Computed values

When the reaction Na-O + H2O → Na-OH + H-O of one molecule with one Na-O bond in amorphous Na2Si2O5 (at one 2.2 Å bond picked for a low transition state and for a low product, with the attacked Na bonded to 3 O, and the leaving O to 1 Si and 2 Na at angles of 87° and 145° to the bond) is calculated with rev-vdW-DF2 on r2SCAN+rVV10 geometries (remark: the same calculation in r2SCAN+rVV10 missed its lab check on reaction energies; a learned potential made the glass; other bonds change too; the search is unsure in glasses with a metal; the product is barely a minimum), the net reaction energy E_rxn (reference: molecule in vacuum and empty glass matrix, negative values favorable) is -0.89 eV.
We ran HSE06 on r2SCAN geometries on an O atom (bonded to 2 Ga and 1 Zn; 2.86 Å from the defect) at an O vacancy holding one H (charge +1; as H on metal; the missing O was bonded to 2 In and 2 Zn; nearest metals Zn at 1.8 Å, Zn at 1.8 Å, In at 2.6 Å, In at 2.7 Å and Ga at 2.8 Å) in amorphous InGaZnO4 cooled from the melt at 270 K/ps (remark: such values missed their lab check; a learned potential made the glass) and found that its nuclear quadrupole coupling constant C_Q of ¹⁷O is 4.80 MHz.
We ran DFT-r2SCAN on Ag at the coincidence interface of Cu(111) with N-terminated WC-type TaN(0001) (substituting on the most open Cu site, one solute atom per 0.66 nm², matched at 4:3 surface cells, rotated by 30°, TaN strained by -0.6% and -0.6%) (remark: not checked against measurements; an idealized interface, with no sites tried inside the TaN) and found that its ΔE_seg (bulk Cu substitutional reference, negative = exothermic segregation) is -0.04 eV.
We ran transition-state theory on rev-vdW-DF2//r2SCAN+rVV10 (no better than guessing on published processes) on the initial uptake of bis(acetylacetonato)dicarbonylruthenium with no inhibitor on amorphous MoO3 slab model of molybdenum native oxide with 4.1 OH/nm² compared to an amorphous SiO2 slab with 4.1 OH/nm² (precursor partial pressure 10 Pa) (remark: this method missed its lab check on sticking probabilities; first steps on ideal surfaces, not a film's selectivity; one patch of a glass that a learned potential made; the limits are for a further step that takes 1 s or no time; the slab has a lower form; this approach missed its lab check on selectivity; uptake on SiO2 is rough; uptake on oxidised Mo is rough) and found that its lower limit of log10(uptake rate on oxidized Mo / uptake rate on SiO2) at 150 °C is 0.2 and its upper limit of log10 of the uptake rate on oxidised Mo over that on SiO2 at 150 °C is 6.1.
We ran transition-state theory on ωB97M(2)//PBE0-D3(BJ) on the gas-phase reaction Ag(NEt2) → AgH + EtN=CHMe (remark: not checked against measurements) and found that its base-10 logarithm of the high-pressure limiting rate constant (in s⁻¹) at 200 °C is -3.1, its base-10 logarithm of the high-pressure limiting rate constant (in s⁻¹) at 300 °C is -0.2 and its base-10 logarithm of the high-pressure limiting rate constant (in s⁻¹) at 400 °C is 1.9.
We ran RPBE//r2SCAN+rVV10 on the reaction 1/2 F2(g) → F(surface) on Cu(110) slab, initially bare, with F surface coverage of 22.3 atoms per square nanometre (cell area 0.72 nm²) (remark: r2SCAN+rVV10 missed its lab check; a rebuilt layer, which a real surface needn't reach) and found that its average reaction energy from zero to this coverage is -2.21 eV and its interval-averaged reaction energy (coverage from 16.7/nm² to the current coverage) is -1.82 eV.
We ran r2SCAN ΔSCF on a N interstitial neighboring a Ge-for-Al substitution in wurtzite aluminium nitride in P6_3mc (charge -2, atom: N with 1 Ge at 1.76 Å and 4 Al at 2.03 to 2.09 Å, part of the defect) (remark: such values missed their lab check) and found that its N 1s core-level shift relative to the perfect crystal is -2.42 eV, its initial-state term of ΔE_B(N 1s) (defective minus perfect crystal) is -2.09 eV and its core-hole screening component of the nitrogen 1s XPS chemical shift vs. the defect-free crystal is -0.33 eV.
When a substrate-free layer, 1.1 nm thick, parallel to the (111) plane of elemental rhodium (Rh) in Fm-3m (thickness: 5 atomic layers, top-side adsorbate: ordered F at 8 atoms/nm², temperature: 300 K, transport direction: [1-21]) is calculated with RPBE on rescaled r2SCAN geometries (remark: not checked against measurements), the width-normalised Sharvin conductance G_Sh/W is 20.9 G₀/nm, the area-normalized ballistic conductance is 1.45 ×10¹⁵ S/m², the ratio of ballistic conductance per cross-sectional area to that of the bulk is 0.644 and the σ/σ_bulk (same constant τ) is 0.484.
When SiMe3(NMe2) adsorbed on amorphous HfO2 with 6.7 OH per nm² (molecularly adsorbed at 0.84 per nm²) is calculated with r2SCAN+rVV10 (remark: one small patch, and a learned potential made the glass), the surface deformation energy is 0.30 eV, the adsorbate distortion energy is 0.21 eV, the interaction energy (E_int) of the distorted fragments, adsorbate and surface is -1.69 eV and the E_c^nl contribution to E_ads is -0.69 eV.
When the reaction [C4H9S]* + Ru(tmm)(CO)3 → [C4H9S]Ru(tmm)(CO)2* + CO (Ru(tmm)(CO)3 = tricarbonyl(trimethylenemethane)ruthenium) at a full inhibitor layer of butanethiol (bound by BuSH → C4H9S* + ½ H2; 5.9 per nm²), less one molecule per cell, on pristine Mo(110) (supercell area of 1.54 nm²) is calculated with optB88-vdW//r2SCAN+rVV10 (remark: not checked against measurements; the separated products may be too high), the energy of the separated products relative to the separated reactants is 1.21 eV.
We ran RPBE ΔSCF on r2SCAN+rVV10 geometries on a Cl atom (bonded to Ru of the surface) of reacted SOCl2 (split into OS (on Ru) and 2 × Cl (on Ru)) on Ru(0001) with a quarter monolayer of atomic oxygen adsorbed at hcp hollows in a (2×2) arrangement (adsorbate coverage of 0.99 per nm²) (remark: other products may be lower) and found that its binding energy E_b of the chlorine 2p3/2 level with respect to the Fermi energy after calibration to one experimental line is 197.11 eV.
When CH3CHO/RuAl(100) (Al-terminated) is calculated with RPBE//rev-vdW-DF2 (remark: the same calculation in rev-vdW-DF2 missed its lab check on binding energies), the ΔG of adsorption at 200 °C and a pressure of 10 Pa, harmonic adsorbate model is 0.29 eV, the ΔG of adsorption at 300 °C and a pressure of 10 Pa, harmonic adsorbate model is 0.56 eV and the ΔG of adsorption at 400 °C and a pressure of 10 Pa, harmonic adsorbate model is 0.82 eV.
We ran LAK on r2SCAN geometries on an O atom (bonded to 2 In and 1 Zn; 1.54 Å from the defect) at interstitial H (charge +1; as a hydroxyl; nearest metals Zn at 2.4 Å, Zn at 2.4 Å, In at 2.7 Å, In at 2.8 Å and In at 2.8 Å) in amorphous In-Ga-Zn oxide (In:Ga:Zn = 2:1:3) (remark: such values missed their lab check; a learned potential made the glass) and found that its nuclear quadrupole coupling constant C_Q of ¹⁷O is 3.87 MHz.
When [Co(C3H3O4)(H2O)5]⁺ = [Co(C3H2O4)(H2O)4] + H2O + H⁺ (aqueous) (ligand, in any protonation state: malonate) is calculated with ωB97M-V/C-PCM//B3LYP-D4 with no outer waters and a literature proton hydration energy (remark: the same calculation in ωB97M-V/SMD missed its lab check), the acidity constant pK_a at 25 °C is 3.0.
When an unsupported (100) nanosheet comprising 6 cationic layers of antipolar Pbca-ZrO2 (orientation given for a 10.1 × 5.3 × 5.1 Å bulk cell, each surface carrying 2 adsorbed HCl per 27 Å²) is calculated with HSE06 on r2SCAN+rVV10 geometries (remark: not checked against measurements; sensitive to the arrangement of H; the k-mesh can miss a band edge), the electron affinity from the bulk CBM, averaged over both surfaces is 4.17 eV.
We ran rev-vdW-DF2 on the band of the Si-Si stretch of SiH2 bonded to Cl and Si (mixed with the motion of the slab's own bonds; one mode per cell) at the reacting site after the step SiH2Cl2(g) → SiH2Cl* + Cl* (at the two atoms of one dimer (bare Si and bare Si)) on otherwise H-covered Si(001)-2×1 (2.4 nm² cell) (remark: the product may have lower forms) and found that its average bond length for the stretching mode is 2.343 Å.